DFT results

[r²SCAN-D4//ωB97X-D3(BJ)] the reactant complex of the gas-phase oxidative addition PtCl2(CO) + SiHCl3 → PtH(SiCl3)Cl2(CO), singlet (remark: not checked against measurements): enthalpy relative to the separated reactants at 298 K = -64.4 kJ mol⁻¹
[dielectric-dependent r²SCAN hybrid on r²SCAN geometries] AlN (No. 186), Cd_Al at an a-type edge threading dislocation, Burgers vector 1/3⟨11-20⟩, line along [0001], glide plane (1-100), core structure: 4 ring, one defect per 10.0 Å of line (remark: the same calculation in r2SCAN missed its lab check in Si; the clean core has a lower form, which was corrected for): E_b to the dislocation (q = -1, E_b > 0 attractive) = 2.45 eV
[r²SCAN on HSE06 geometries] GaN, Nᵢ-Sc_Ga, charge 0, spin 1/2, about C1 symmetry, nucleus: Sc with 5 N at 2.01 to 2.16 Å, part of the defect, 2.01 Å from the atom with the most spin: Voronoi spin population of the atom = -0.007 electrons
[r2SCAN meta-GGA] amorphous oxide with a metal composition of In:Ga:Zn = 1:4:1, O atom (bonded to 3 Ga; 2.11 Å from the defect) at an O vacancy holding two H (charge +2; as one H on metal and a hydroxyl; the missing O was bonded to 2 Ga and 1 Zn; nearest metals Ga at 1.8 Å, Ga at 1.9 Å, Zn at 2.6 Å, Ga at 2.9 Å and Ga at 3.7 Å) (remark: such values missed their lab check; a learned potential made the glass): C_Q(¹⁷O) = 5.28 MHz, quadrupole asymmetry parameter η = 0.48
[transition-state theory on PBEsol] adsorbed Sb monomer at a type-B step (triangular microfacet) on Pd(111) (remark: the same calculation in r2SCAN+rVV10 missed its lab check on barriers; the program warned about an electronic state): step-down hop rate per path at 25 °C = 0.037 s⁻¹, step-down hop rate per path at 100 °C = 22 s⁻¹, step-down hop rate per path at 250 °C = 31000 s⁻¹, step-down hop rate per path at 400 °C = 1.7e+06 s⁻¹
[ωB97M-V/SMD//B3LYP-D4] Ge-Si bond oxidation in an aqueous medium with HO₂⁻ as the oxidant (SiGe represented by a Ge(SiH₃)F₂-SiH₃ cluster), 3 additional explicit water molecules, 1 M etchant, stepwise oxidation (remark: this method missed its lab check; no saddle was found, so a constrained structure stands in for it): Gibbs free energy of the first transition state (Ge-O bond formation) relative to the separated reactants at 25 °C = 11.5 kJ mol⁻¹, ΔG(separated reactants → Ge-Si cleavage TS3) at 25 °C = -4.0 kJ mol⁻¹
[GGA-PBEsol] amorphous InGaZnO4 with 6.9 OH per nm², band of the Ga-O stretch of O bonded to Ga and Si (one mode per cell) at the reacting site before the step O-SiH2(NHtBu)* + H2O → O-SiH2(OH)* + tBuNH2 (earlier: SiH2(NHtBu)2 binds at O-H and loses NHtBu as tBuNH2), 1.2 nm² cell (remark: not checked against measurements; one small patch, and a learned potential made the glass): IR intensity per cell with the field normal to the surface = 0.8 km/mol
[r2SCAN meta-GGA] interfacial W in the Ir(111)/Ta-TaN(0001) coincidence interface (Ta-terminated TaN, WC structure type), solute on the most open Ir site, one per 1.02 nm², 16:13 cell match, 13.9° rotation, TaN strain 2.7% and 2.7% (remark: not checked against measurements; an idealized interface, with no sites tried inside the TaN): solute segregation energy, referenced to a substitutional site in bulk Ir (negative values favour segregation) = 1.13 eV
[RPBE//rev-vdW-DF2] AlH(CH₃) adsorbed on the Cp-precovered, Al/Ni-terminated NiAl(110) surface (3.7 Cp/nm²), slab area 1.64 × 10⁻¹⁴ cm² per cell (remark: the same calculation in rev-vdW-DF2 missed its lab check on clean surfaces; the clean surface's cell may differ in width): shift in adsorption energy vs. the clean surface (positive if weaker) = 0.84 eV
[optB88-vdW//rev-vdW-DF2] reaction Cu(hfac)(vtms)(g) + 18/5 H2O(g) → Cu(s) + vtms(g) + 14/5 CO2(g) + 11/10 C2H2(g) + 6 HF(g), hfac: hexafluoroacetylacetonate, vtms: vinyltrimethylsilane, SiC5H12 (remark: this method missed its lab check, putting depositions too far uphill): E_elec(products) − E_elec(reactants) = 0.65 eV, ΔG_rxn (200 °C, each gas at 1 bar) = -4.29 eV, ΔG_rxn (300 °C, each gas at 1 bar) = -5.24 eV, ΔG_rxn (400 °C, each gas at 1 bar) = -6.18 eV
[r²SCAN+rVV10 with HSE06 band edges] Mg₃CdTe₄ (No. 215), La_Cd defect, ordered alloy (remark: a further charge may be stable; this method missed its lab check): highest thermodynamically stable charge state = 1 e, lowest stable defect charge state = 0.00 e
[r²SCAN+rVV10] Mo(110)-(2×1)-O with O in threefold hollows at half-monolayer coverage, band of the antisymmetric C-H stretch of CH3 bonded to Si (6 modes per cell) at the reacting site after the step SiMe3(NMe2) → SiMe3* + NMe2*, computational cell 1.1 nm² in area (remark: such values missed their lab check in r2SCAN+rVV10; the product may have lower forms): ω_harm (intensity-weighted mean) = 3084 cm⁻¹, anharmonic frequency (Morse estimate) = 2956 cm⁻¹, harmonic frequency with H replaced by D = 2280 cm⁻¹